## MnV10(2 0 -1) slab (C2/m, #12), V termination above V, V, V, V and Mn
DFT-r2SCAN results
E_surf: 2.55 J/m^2

## Ag2Ca3Pd(1 0 3) slab (P4/mmm, #123), Ag2Ca3Pd termination above Ag2Ca3Pd
DFT-r2SCAN results
E_surf: 0.66 J/m^2

## Na3In2(PO4)3 (C2/c), (010) surface, ending in half a plane of Na2O4 over Na
DFT-r2SCAN results
E_surf: 0.91 J/m^2

## Mg2C3 (C2/m), (010) surface, ending in Mg2C3 over Mg2C3
DFT-r2SCAN results
E_surf: 0.77 J/m^2

## rock-salt silver(I) chloride(1 0 0) slab, AgCl termination above AgCl
DFT-r2SCAN results
E_surf: 0.21 J/m^2

## C2H6K3O8P(0 1 0) slab (P-1, #2), O termination above K
r²SCAN+rVV10 results
E_surf: 0.41 J/m^2

## Ag2F4Pd(3 0 1) slab (I4/mmm, #139), 2 F (out of AgF2) termination above Ag (out of AgF2) and Pd
DFT-r2SCAN results
E_surf: 0.31 J/m^2

## Cr2MoO9Sr3(10-11) slab (P-3m1, #164), a half-occupied layer of SrO termination above CrO2, SrO and MoO2
r²SCAN+U results
E_surf: 1.46 J/m^2